DFT results

α-quartz silicon dioxide, nearest-neighbor Hf_Si–C_Si pair, charge +1, spin 1/2, about C1 symmetry, nucleus: C with 3 O at 1.25 to 1.30 Å, part of the defect, 2.6 Å from the atom with the most spin
functional: DFT-HSE06
A_iso(¹³C): -0.26 MHz
b(¹³C) (where A∥ = a + 2b): 1.05 MHz
∫(ρ↑ − ρ↓) dV over the atom's Voronoi cell: 0.001 electrons

Ir (iridium) (Fm-3m), F randomly substituted for Ir, defect-to-lattice-site ratio 5.8:100
functional: r2SCAN on PBEsol geometries
remark: many defects may have changed form on relaxing
g(EF), electronic density of states per atom at the Fermi level: 0.87 states/(eV atom)